DFT results

We ran rev-vdW-DF2//r2SCAN+rVV10 on the reaction O-H* + HfCl4 → O-HfCl3* + HCl at a full inhibitor layer of (3-aminopropyl)triethoxysilane (bound by APTES + H* → SiC7H18NO2* + C2H6O; 1.4 per nm²), less one molecule per cell, on a-SiO2 (4.1 OH/nm²) (1.45 nm² of surface per supercell) (remark: not checked against measurements; one patch of a glass that a learned potential made; the slab has a lower form) and found that its ETS relative to the separated reactants is -0.71 eV, its transition-state energy relative to the adsorbed state is 0.77 eV, its ΔETS, inhibited minus uninhibited surface, each at its best site is -0.24 eV, its adsorbed-product state energy with respect to the isolated reactants is -0.81 eV and its reaction energy from the separated reactants to the separated products is -0.69 eV.